Ga3AlP4 in P-43m, vanadium substitutional on Al, ordered alloy by r2SCAN with HSE06 band edges (remark: less sure for a partly filled d or f shell; this method missed its lab check) => transition level above valence band (+1/0) 0.14 eV, transition level below conduction band (+1/0) 2.15 eV, transition level above valence band (0/-1) 1.83 eV, transition level below conduction band (0/-1) 0.45 eV
monoclinic ZrO2, pair made of a Hf substitutional on Zr and a C substitutional on O, charge +3, spin 1/2, on the O site with 3 Zr at a mean 2.09 Å, about C1 symmetry, nucleus: C with 2 O at 1.38 to 1.39 Å, 2 Zr at 2.33 to 2.64 Å and 1 Hf at 2.46 Å, part of the defect and with the most spin by DD-PBE0 on HSE06 geometries => isotropic ¹³C hyperfine coupling a 85.9 MHz, axial ¹³C hyperfine coupling b (A∥ = a + 2b) 56.1 MHz, net spin on the atom (in its Voronoi cell) 0.516 electrons